First-principles data

| Crystal | Space group | Theory | Result |
|---|---|---|---|
| hexagonal CaNi₂Zn₃ | P6/mmm, No. 191 | r2SCAN meta-GGA | stiffness matrix element C11 144 GPa; stiffness matrix element C12 68.2 GPa; stiffness matrix element C13 71.7 GPa; stiffness matrix element C33 175 GPa; stiffness matrix element C44 40.9 GPa |
| monoclinic HfSnF₆ | P2/c, No. 13 | r²SCAN+rVV10 | stiffness matrix element C46 -2.5 GPa |
| orthorhombic thallium chromate | Pnma, No. 62 | r2SCAN meta-GGA | stiffness matrix element C11 45.0 GPa; stiffness matrix element C12 18.0 GPa; stiffness matrix element C13 15.1 GPa; stiffness matrix element C22 45.7 GPa; stiffness matrix element C23 25.6 GPa; stiffness matrix element C33 32.6 GPa |
| orthorhombic ZnPd₂PtO₆ | Cmmm, No. 65 | r2SCAN meta-GGA | stiffness matrix element C11 329 GPa; stiffness matrix element C12 151 GPa; stiffness matrix element C13 137 GPa; stiffness matrix element C22 357 GPa; stiffness matrix element C23 144 GPa; stiffness matrix element C33 288 GPa |
| Ta3O6N | Cm | r2SCAN meta-GGA | stiffness matrix element C44 57.1 GPa; stiffness matrix element C55 58.1 GPa; stiffness matrix element C66 52.4 GPa; stiffness matrix element C15 0.1 GPa; stiffness matrix element C25 4.0 GPa; stiffness matrix element C35 2.8 GPa |
| Ir3Ge | I4/mcm | r2SCAN meta-GGA | stiffness matrix element C11 464 GPa; stiffness matrix element C12 210 GPa; stiffness matrix element C13 222 GPa; stiffness matrix element C33 493 GPa; stiffness matrix element C44 105 GPa; stiffness matrix element C66 132 GPa |
| triclinic Sr₂Co(SeO₃)₃ | P1̄, No. 2 | r²SCAN+U | stiffness matrix element C44 27.7 GPa; stiffness matrix element C55 31.9 GPa; stiffness matrix element C66 25.5 GPa; stiffness matrix element C14 1.6 GPa; stiffness matrix element C15 -1.5 GPa; stiffness matrix element C16 -0.6 GPa |
| Sr2HoSbO6 | P21/c | r2SCAN meta-GGA | stiffness matrix element C46 5.4 GPa |
| orthorhombic CoNi₂Pt₆ | Fmmm, No. 69 | r2SCAN meta-GGA | stiffness matrix element C11 349 GPa; stiffness matrix element C12 195 GPa; stiffness matrix element C13 199 GPa; stiffness matrix element C22 314 GPa; stiffness matrix element C23 194 GPa; stiffness matrix element C33 351 GPa |
| orthorhombic SrNiSn₂ | Cmcm, No. 63 | r2SCAN meta-GGA | stiffness matrix element C44 40.0 GPa; stiffness matrix element C55 31.9 GPa; stiffness matrix element C66 28.9 GPa |
| HgAsP | P1 | r2SCAN meta-GGA | stiffness matrix element C45 10.0 GPa; stiffness matrix element C46 -1.3 GPa; stiffness matrix element C56 -1.0 GPa |
| monoclinic Ba₃Hf₂MoO₉ | C2/m, No. 12 | r²SCAN+U | stiffness matrix element C44 112 GPa; stiffness matrix element C55 112 GPa; stiffness matrix element C66 94.5 GPa; stiffness matrix element C15 -13.6 GPa; stiffness matrix element C25 14.9 GPa; stiffness matrix element C35 10.4 GPa |